Calculated properties

formula  space group  method  remark  result
triclinic LiV$_{4}$O$_{5}$F$_{7}$  #1  Boltzmann equation in r2SCAN+U  without scattering by spins  ratio of the best direction's lattice thermal conductivity to the worst's at 300 K by the Boltzmann equation in r2SCAN+U 1.31; lattice thermal conductivity in its worst direction at 300 K by the Boltzmann equation in r2SCAN+U 3.79 W/(m K); mean lattice thermal conductivity in r2SCAN+U at 300 K 4.31 W/(m K)
rhombohedral Ni$_{2}$MnTi$_{3}$(PO$_{4}$)$_{6}$  #146  Boltzmann equation in r2SCAN+U  without scattering by spins  ratio of the best direction's lattice thermal conductivity to the worst's at 300 K by the Boltzmann equation in r2SCAN+U 1.10; lattice thermal conductivity in its worst direction at 300 K by the Boltzmann equation in r2SCAN+U 2.22 W/(m K); mean lattice thermal conductivity in r2SCAN+U at 300 K 2.37 W/(m K)
triclinic MnTaO$_{4}$  #2  Boltzmann equation in r2SCAN+U  without scattering by spins  ratio of the best direction's lattice thermal conductivity to the worst's at 300 K by the Boltzmann equation in r2SCAN+U 2.00; lattice thermal conductivity in its worst direction at 300 K by the Boltzmann equation in r2SCAN+U 5.53 W/(m K); mean lattice thermal conductivity at 300 K by the Boltzmann equation in r2SCAN+U 8.50 W/(m K); mean lattice thermal conductivity in r2SCAN+U at 300 K in grains of 50 nm 4.6 W/(m K)
tetragonal K$_{2}$NiO$_{2}$  #139  Boltzmann equation in r2SCAN+U  without scattering by spins  ratio of the best direction's lattice thermal conductivity to the worst's at 300 K by the Boltzmann equation in r2SCAN+U 1.47; lattice thermal conductivity in its worst direction at 300 K by the Boltzmann equation in r2SCAN+U 3.26 W/(m K); mean lattice thermal conductivity at 300 K by the Boltzmann equation in r2SCAN+U 3.78 W/(m K); mean lattice thermal conductivity in r2SCAN+U at 300 K in grains of 20 nm 2.16 W/(m K)